First-principles data

r²SCAN on r²SCAN+rVV10 geometries run on bare monoclinic ZrO2(001), reacted EtSH (split into C2H5S (on Zr) and H (on O)), coverage 0.93 per nm² (remark: the surface is metastable, as it has a lower form; other products may be lower) finished: shift of the vacuum level by the adsorbate (relative to the adsorbate-free surface) = -0.30 eV
r²SCAN on r²SCAN+rVV10 geometries run on clean β-Si3N4(0001) surface, intact adsorbed Sn(NMe2)4, coverage 0.67 per nm² (remark: the surface is metastable, as it has a lower form) finished: shift of the vacuum level by the adsorbate (relative to the adsorbate-free surface) = -1.62 eV
r²SCAN on r²SCAN+rVV10 geometries run on amorphous SiO2 with a surface OH density of 4.1 nm⁻², adsorbed product of the step O-H* + O-SbCl2* → (O)2SbCl* + HCl (earlier: SbCl3 binds at O-H and loses Cl as HCl), coverage 0.69 per nm² (remark: one small patch, and a learned potential made the glass; the surface is metastable, as it has a lower form; the product may have lower forms) finished: shift of the vacuum level by the adsorbate (relative to the adsorbate-free surface) = 0.05 eV
r²SCAN on r²SCAN+rVV10 geometries run on clean Si(111) 2×2, adatom/rest-atom reconstructed, intact adsorbed acetylacetone (enol), coverage 0.65 per nm² (remark: the real surface's full reconstruction is left out; at best metastable, as a reacted form is lower) finished: shift of the vacuum level by the adsorbate (relative to the adsorbate-free surface) = -0.26 eV
r²SCAN on r²SCAN+rVV10 geometries run on hydroxylated monoclinic HfO2(-111), with 2.3 terminal OH and 2.3 bridging OH per nm², intact adsorbed SiMeCl3, coverage 0.76 per nm² (remark: at best metastable, as a reacted form is lower) finished: shift of the vacuum level by the adsorbate (relative to the adsorbate-free surface) = 0.06 eV
r²SCAN on r²SCAN+rVV10 geometries run on (0001) face of alpha-phase Al2O3, hydroxylated to 5.1 terminally bound and 5.1 bridge-bonded OH per nm², adsorbed product of the step O-H* + Hf(NEtMe)4 → O-Hf(NEtMe)3* + HNEtMe, coverage 0.73 per nm² (remark: the product may have lower forms) finished: shift of the vacuum level by the adsorbate (relative to the adsorbate-free surface) = -0.07 eV
r²SCAN on r²SCAN+rVV10 geometries run on bare In0.5Ga0.5As(110), intact adsorbed pyridine, coverage 0.69 per nm² (remark: the alloy is an ordered stand-in) finished: shift of the vacuum level by the adsorbate (relative to the adsorbate-free surface) = -0.93 eV
r²SCAN on r²SCAN+rVV10 geometries run on adsorbate-free (100) surface of Si0.5Ge0.5 with p(2×2)-ordered tilted dimers, intact adsorbed aniline, coverage 0.82 per nm² (remark: one random arrangement of the alloy) finished: shift of the vacuum level by the adsorbate (relative to the adsorbate-free surface) = -0.96 eV
r²SCAN on r²SCAN+rVV10 geometries run on hydroxylated β-Ga2O3(010), with 5.8 terminal OH and 5.8 bridging OH per nm², adsorbed product of the step O-GaMe2* + N2O → O-GaMe(OMe)* + N2 (earlier: GaMe3 binds at O-H and loses Me as CH4), coverage 0.73 per nm² (remark: the product may have lower forms) finished: shift of the vacuum level by the adsorbate (relative to the adsorbate-free surface) = -0.37 eV